LAK on r2SCAN geometries gives an O atom (neighbours Ga at 1.85 Å (which has 3 O), Ga at 1.91 Å (4 O), In at 2.40 Å (5 O); 2.74 Å from the defect) at an O vacancy holding one H (charge 0; as H on metal; the missing O was bonded to 2 Ga and 1 Zn; nearest metals Ga at 1.7 Å, Ga at 1.8 Å, Zn at 3.1 Å, Zn at 3.4 Å and In at 3.8 Å) in reduced-density amorphous InGaZnO$_4$ (ρ = 5.24 g cm⁻³) (remark: a learned potential made the glass; this form is never the stable one in HSE06) a spin-up minus spin-down s-electron count in the atomic PAW sphere of 0.006 electrons and a p-electron spin moment of the atom within its PAW sphere of 0.067 electrons.